Calculations on CaOs₂Si₂ (#139) with r2SCAN yield a lowest antisite pair formation energy of 2.67 eV.
With r2SCAN, we obtain for ReGa3 (Pnma) a lowest antisite pair formation energy of 2.16 eV.
Calculations on WGaAl₄ (#182) with r2SCAN yield a lowest antisite pair formation energy of -0.06 eV.